Simulation summary

- Nb2BaNaO6 (Cmmm), neutral interstitial niobium (Nb_i), 30-atom cell, from the pure elements: LDA (remark: doubtful: it includes the strain energy of another functional's geometry) formation enthalpy 2.4 eV
- NiRb3O2(100) slab (P42/mnm), 9.3 Å film: r2SCAN average nearest-neighbor distance 2.192 Å, geometric slab thickness excluding atomic radii 7.173 Å, separation of the closest pair of atoms 1.703 Å
- SnTlCl3 (R-3), gallium substitutional on tin (GaSn), 1 in 6: rVV10 net μ_spin per cell 1 μ_B, maximum site-projected spin moment 0.331 μ_B
- Ti2MoAl, (110) film, about 14 Å thick, with W for the outermost Ti: HSE06 calculated band gap Eg 0.0 eV
- MgV2O2F8 (C2/m), sheet, 2 layers: HISS calculated band gap Eg 6.4 eV
- PdCoGe2Si2(11-20) slab (R3m), 7.9 Å film: PBEsol surface energy σ 1.2 J/m²
- Sn2GeSi11 (Cm), lead substitutional on tin (PbSn) (site 1 of 2), 1 in 6: WC calculated gap between the highest occupied and lowest unoccupied levels 0.000 eV
- Sr2Bi2O5 (P21/m), Ge substituting for Bi (site 2 of 2), 1 in 8: optPBE-vdW (remark: doubtful: it includes the strain energy of another functional's geometry) substitution energy -0.4 eV
- Ag2HgSnS3Te (Cm), (010) surface, 4.1 Å film: PBEsol surface energy σ 0.4 J/m²
- IrZn2Ge, (0001) film, about 8 Å thick (on the ordered crystal's own axes), with Hg for the outermost Zn: PBEsol electronic DOS in a window of about ±0.2 eV centered on the Fermi energy 0.465 states/eV per atom
- Ir2TaZrSi2 (P21/m): PBEsol electronic DOS in a window of about ±0.4 eV centered on the Fermi energy 0.476 states/eV per atom
- Cr2MnTeO8 (Cmmm), neutral oxygen vacancy (VO) (next to 1 Cr, 1 Mn and 1 Te), 24-atom cell, from the pure elements: r2SCAN (remark: not the ground state; doubtful: it includes the strain energy of another functional's geometry) formation enthalpy 2.7 eV
- Sn3In3Ni5Rh (Pmm2), neutral indium vacancy (VIn) (next to 3 In and 6 Ni), 24-atom cell: r2SCAN mean radial displacement of the defect's first coordination shell (positive outward) -0.053 Å, largest atomic shift in the host crystal 0.293 Å
- Cd4S3Te(11-20) slab (R3m), 6.3 Å film: BLYP+D3 E_vac − E_CBM 3.5 eV
- In2S (R-3m), thallium substitutional on indium (TlIn) (3-fold site), 1 in 16: PBEsol substitution energy 0.1 eV
- Zr3Rh2AuAl3 (P-62m): r2SCAN E_f -0.8 eV/atom
- Pd4LaGe2(001) slab (P42/mnm), 7.9 Å film: HSE06 electronic DOS in a window of about ±0.2 eV centered on the Fermi energy 0.634 states/eV per atom
- RhTaZr2 (P4/mmm), neutral zirconium-on-tantalum antisite (ZrTa), 32-atom cell: HSE06 electronic DOS in a window of about ±0.4 eV centered on the Fermi energy 0.684 states/eV per atom
- GaRhY(010) slab (Pnma), 6.4 Å film: LDA vacuum work function 3.5 eV
- CaRhN (P4/mmm), (110) surface, 12.6 Å film: N12 (remark: doubtful: it includes the strain energy of another functional's geometry) surface energy σ 0.8 J/m²
- AgYCa2Se4 (P2/m), phosphorus substitutional on selenium (PSe) (next to 2 Ag, 3 Ca and 1 Y), 1 in 16: SOGGA11 (remark: doubtful: the moment doesn't fit the electron count, so bands are partly filled on this k-mesh) net μ_spin per cell 0.556 μ_B, maximum site-projected spin moment 0.090 μ_B
- rutile VO2(110) slab, 12.8 Å film: HSE06 net spin moment 0.3 μ_B/atom
- MgIrGe (P4/nmm), (100) surface, 12.2 Å film: LDA (remark: doubtful: it includes the strain energy of another functional's geometry) surface energy σ 1.5 J/m²
- Cu2SiSe3 (Imm2), (010) surface, 11.5 Å film: r2SCAN IP 4.5 eV